DFT results

Co<sub>5</sub>Ni<sub>5</sub>Pt<sub>2</sub> (space group C2/m) was studied in DFT (r2SCAN), where its DOS at E<sub>F</sub> with SOC equals 0.67 per eV per atom and its cohesive energy with SOC equals 4.73 eV atom⁻¹.
Within DFT (r2SCAN), YScAu4 (space group P4/mmm) is found to have a DOS at E<sub>F</sub> with SOC of 0.35 per eV per atom.
Within DFT (r2SCAN), ThOs<sub>2</sub>B<sub>2</sub> (space group Fddd) is found to have a DOS at E<sub>F</sub> with SOC of 0.28 per eV per atom.
PtAg<sub>5</sub> (space group P4/mmm) was studied in DFT (r2SCAN), where its DOS at E<sub>F</sub> with SOC equals 0.33 per eV per atom.
RbCuZrTe3 (space group P2_1/m, monoclinic) was studied in r²SCAN+rVV10, where its DOS at E<sub>F</sub> with SOC equals 0.03 per eV per atom.
SrNi2BiSb (space group P21/m) was studied in DFT (r2SCAN), where its DOS at E<sub>F</sub> with SOC equals 0.57 per eV per atom.
Within DFT (r2SCAN), AgCuSnSe<sub>4</sub> (space group Imma) is found to have a DOS at E<sub>F</sub> with SOC of 0.49 per eV per atom.
Within DFT (r2SCAN), Sc2Au2Ga (space group P4/mbm) is found to have a DOS at E<sub>F</sub> with SOC of 0.56 per eV per atom.
Within DFT (r2SCAN), Hf<sub>2</sub>Zr<sub>2</sub>Co<sub>2</sub>In<sub>5</sub> (space group P2/m) is found to have a DOS at E<sub>F</sub> with SOC of 0.31 per eV per atom.
Within DFT (r2SCAN), Pd<sub>5</sub>Cu<sub>2</sub>Au (space group I4/mmm) is found to have a DOS at E<sub>F</sub> with SOC of 0.79 per eV per atom.
Within DFT (r2SCAN), Sr<sub>2</sub>Pt<sub>9</sub>Al<sub>16</sub> (space group Immm) is found to have a DOS at E<sub>F</sub> with SOC of 0.30 per eV per atom.
Within DFT (r2SCAN), TiTa<sub>4</sub>S<sub>8</sub> (space group P6<sub>3</sub>/mmc) is found to have a DOS at E<sub>F</sub> with SOC of 0.32 per eV per atom and a cohesive energy with SOC of 5.84 eV atom⁻¹.